r²SCAN gives BiCoSe2 in R-3m a width of the hyperbolic region of 0.58 eV and an average interband dielectric loss factor ε″ over the 800–2500 nm band of 17.

r²SCAN predicts that LaRh2GeSb in P4/nmm has a width of the hyperbolic region of 0.00 eV and an average interband dielectric loss factor ε″ over the 800–2500 nm band of 34.

r²SCAN predicts that Mg2Ag3Zn3 in Pmmm has a width of the hyperbolic region of 0.00 eV and an average interband dielectric loss factor ε″ over the 800–2500 nm band of 25.

r²SCAN gives Mg4Pd3Sn8 in P-4m2 a width of the hyperbolic region of 0.00 eV and an average interband dielectric loss factor ε″ over the 800–2500 nm band of 56.

r²SCAN predicts that the Ba-Mg compound BaMg2 in P6_3/mmc has a width of the hyperbolic region of 0.00 eV and an average interband dielectric loss factor ε″ over the 800–2500 nm band of 44.

r²SCAN predicts that the Ca-Ir-Pt-Ga compound Ca2Ir3PtGa4 in P-4m2 has a width of the hyperbolic region of 0.00 eV and an average interband dielectric loss factor ε″ over the 800–2500 nm band of 38.

r²SCAN gives Hf2V2C3 in C2/m a width of the hyperbolic region of 0.00 eV and an average interband dielectric loss factor ε″ over the 800–2500 nm band of 31.

r²SCAN predicts that the Y-Pd-Ag-Ga compound Y4PdAg2Ga in R-3m has a width of the hyperbolic region of 0.00 eV and an average interband dielectric loss factor ε″ over the 800–2500 nm band of 29.

r²SCAN predicts that C14 Laves phase KAg2 has a width of the hyperbolic region of 0.00 eV and an average interband dielectric loss factor ε″ over the 800–2500 nm band of 16.

r²SCAN gives calcium copper silicide (CaCu2Si) in P6_3/mmc a width of the hyperbolic region of 0.22 eV and an average interband dielectric loss factor ε″ over the 800–2500 nm band of 12.

r²SCAN predicts that calcium gold tin germanide (CaAu2SnGe) in P4/nmm has a width of the hyperbolic region of 0.00 eV and an average interband dielectric loss factor ε″ over the 800–2500 nm band of 23.

r²SCAN gives the Ca-In-Bi compound CaIn6Bi in Cmmm a width of the hyperbolic region of 0.00 eV and an average interband dielectric loss factor ε″ over the 800–2500 nm band of 79.

r²SCAN gives Ca2NiRhGa in Imm2 a width of the hyperbolic region of 0.00 eV and an average interband dielectric loss factor ε″ over the 800–2500 nm band of 22.

r²SCAN predicts that BaLaZn2 in P4/mmm has a width of the hyperbolic region of 0.00 eV and an average interband dielectric loss factor ε″ over the 800–2500 nm band of 29.

r²SCAN gives the Mo-Pd-Cu compound MoPd9Cu2 in P4/mmm a width of the hyperbolic region of 0.00 eV and an average interband dielectric loss factor ε″ over the 800–2500 nm band of 69.

r²SCAN predicts that ScPd2Zn9 in R-3m has a width of the hyperbolic region of 0.00 eV and an average interband dielectric loss factor ε″ over the 800–2500 nm band of 54.

r²SCAN predicts that the Mg-Hf-Zr compound Mg3HfZr in P6_3mc has a width of the hyperbolic region of 0.00 eV and an average interband dielectric loss factor ε″ over the 800–2500 nm band of 62.

r²SCAN gives the Sc-Sn compound Sc3Sn7 in Cmmm a width of the hyperbolic region of 0.00 eV and an average interband dielectric loss factor ε″ over the 800–2500 nm band of 60.

r²SCAN gives Mg2Zr3Pd3 in P63/mcm a width of the hyperbolic region of 0.00 eV and an average interband dielectric loss factor ε″ over the 800–2500 nm band of 44.

r²SCAN predicts that Dy9Sb5O5 in P4/n has a width of the hyperbolic region of 0.38 eV and an average interband dielectric loss factor ε″ over the 800–2500 nm band of 2.8.

r²SCAN predicts that palladium bismuth selenide (Pd5BiSe) in P4/mmm has a width of the hyperbolic region of 0.00 eV and an average interband dielectric loss factor ε″ over the 800–2500 nm band of 29.

r2SCAN+rVV10 predicts that Y4Sb3S in Cmmm has a width of the hyperbolic region of 0.00 eV and an average interband dielectric loss factor ε″ over the 800–2500 nm band of 3.2.

r²SCAN predicts that the W-Fe-Ir compound WFe2Ir in P4/mmm has a width of the hyperbolic region of 0.00 eV and an average interband dielectric loss factor ε″ over the 800–2500 nm band of 47.

r2SCAN+rVV10 predicts that Pd2PTe2 in P6_3/mmc has a width of the hyperbolic region of 0.00 eV and an average interband dielectric loss factor ε″ over the 800–2500 nm band of 61.

r²SCAN predicts that the Hf-Ru-Rh compound Hf6RuRh5 in Cmmm has a width of the hyperbolic region of 0.00 eV and an average interband dielectric loss factor ε″ over the 800–2500 nm band of 19.

r2SCAN+U predicts that copper platinum rhodium oxide (CuPt2RhO6) in Cmmm has a width of the hyperbolic region of 0.72 eV and an average interband dielectric loss factor ε″ over the 800–2500 nm band of 3.5.

r²SCAN predicts that ZnTi4N3 in P63/mmc has a width of the hyperbolic region of 0.00 eV and an average interband dielectric loss factor ε″ over the 800–2500 nm band of 43.

r2SCAN+rVV10 gives calcium iridium silicide (Ca2IrSi) in R3m a width of the hyperbolic region of 0.00 eV and an average interband dielectric loss factor ε″ over the 800–2500 nm band of 16.

r²SCAN predicts that the Ag-Zn-Ga compound Ag5ZnGa8 in I-4 has a width of the hyperbolic region of 0.00 eV and an average interband dielectric loss factor ε″ over the 800–2500 nm band of 97.

r²SCAN gives Y8C3OSe4 in R-3m a width of the hyperbolic region of 0.04 eV and an average interband dielectric loss factor ε″ over the 800–2500 nm band of 1.1.

r²SCAN predicts that Rh7Ir2 in P-31m has a width of the hyperbolic region of 0.00 eV and an average interband dielectric loss factor ε″ over the 800–2500 nm band of 67.

r²SCAN predicts that La2Cu4AgGe3 in P-4m2 has a width of the hyperbolic region of 0.00 eV and an average interband dielectric loss factor ε″ over the 800–2500 nm band of 32.